gaseous ZrCl4(NHMe2), name: tetrachloro(dimethylamine)zirconium
functional: PBE0-D3(BJ)//ωB97X-D3(BJ)
remark: not checked against measurements
ionization energy without geometry relaxation: 10.41 eV
adiabatic ionisation potential (AIP) for forming the cation as weakly bound fragments: 8.68 eV
EA_vert: 0.78 eV
AEA: 1.20 eV
anion VDE: 1.56 eV